Simulation summary

| compound | space group | case | functional | result |
|---|---|---|---|---|
| Ga3Al3P4As2 | #8 | 1 + 1 superlattice | MACE-MPA-0 (machine-learned potential) | isotropic shear modulus μ (Hill approximation) 40.04 GPa; aggregate Young's modulus Y (VRH) 103.7 GPa; ω_max(Γ) of the simulation cell 407.4 cm^-1; isotropic Poisson ratio (VRH) 0.295; empirical-model Hv 6.045 GPa; polycrystalline longitudinal sound velocity 6.208 km s⁻¹ |
| tungsten disulfide | - | ultrathin sheet | HSE06 | calculated E_g 2.41 eV |
| lead iodide | - | ultrathin sheet, two layers, parallel, I over a deeper I | HSEsol | calculated E_g 3.11 eV |
| ordered NiSb0.25P0.25As0.5 | #25 | 2 + 2 superlattice | PBE | density of states within about 0.4 eV of the Fermi energy 0.546 states/eV per atom |